Computed values

Crystal & Symmetry & System & Theory & Remark & Result \\
\hline
rock-salt MnO & Fm-3m & (001) surface, 13.0 Å film & GGA-PBEsol & not the ground state & density of states within about 0.2 eV of the Fermi energy 0.494 states/eV per atom; spin polarization around the Fermi energy 32.72 %; maximum spin magnetic moment on a single atom 4.269 Bohr magnetons \\
Ag2Sr & - & thin (110)-oriented layer, about 8 Å thick, with Li for the outermost Ag & r²SCAN & doubtful & density of states within about 0.2 eV of the Fermi energy 0.530 states/eV per atom \\
ReSSe & P-3m1, no. 164 & nanosheet, 4 layers & PBE+D3(BJ) & - & density of states within about 0.2 eV of the Fermi energy 0.613 states/eV per atom \\
hcp Ru & P63/mmc & (10-10) surface, 7.1 Å film & DFT-LDA & - & density of states within about 0.2 eV of the Fermi energy 1.446 states/eV per atom \\